- Ge(100)(2×1) with two H atoms per dimer (one on each Ge), etch step (*Ge)2(*GeH)GeF + H2O(g) → (*Ge)(*GeH)GeF(OH) + *GeH (H2O breaking the Ge-Ge back bond), A_cell = 1.28 nm²: r2SCAN+rVV10 length of the newly formed Ge–O bond in the product 1.79 Å, length of the newly formed Ge–H bond in the product 1.54 Å